Simulation summary

[r²SCAN on HSE06 geometries] α-quartz silica, Li_i–Ge_Si, charge 0, spin 1/2, about C1 symmetry, nucleus: Li with 4 O at 1.83 to 2.00 Å and 1 Si at 2.58 Å, part of the defect, 2.75 Å from the atom with the most spin (remark: this charge is never the stable one): contact hyperfine coupling to the lithium-7 nucleus = 0.22 MHz, dipolar HFCC A_dip of ⁷Li (A∥ = A_iso + 2A_dip) = 1.06 MHz, ⁷Li quadrupolar coupling constant C_Q = -0.15 MHz, Voronoi atomic spin population ρ = 0.002 electrons
[r²SCAN on HSE06 geometries] wurtzite zinc oxide, Li_i–Ag_Zn, charge +1, spin 1/2, about Cs symmetry, nucleus: Li with 3 O at 1.83 to 1.95 Å, 5 Zn at 2.42 to 2.59 Å and 1 Ag at 2.60 Å, part of the defect, 2.6 Å from the atom with the most spin: contact hyperfine coupling to the lithium-7 nucleus = -1.81 MHz, dipolar HFCC A_dip of ⁷Li (A∥ = A_iso + 2A_dip) = -0.61 MHz, ⁷Li quadrupolar coupling constant C_Q = -0.31 MHz, Voronoi atomic spin population ρ = -0.003 electrons